compound, system, functional, remark, quadrupole coupling eQVzz/h of ⁶⁹Ga [MHz], net spin on the atom (in its Voronoi cell) [electrons]
gallium nitride (GaN), "interstitial H (H_i), charge 0, spin 1/2, about C3v symmetry, nucleus: Ga with 4 N at 1.95 to 1.98 Å and 1 H at 2.05 Å, 2.05 Å from the atom with the most spin, mean of 3 alike", DD-PBE0 on HSE06 geometries, this charge is never the stable one, 5.49, 0.000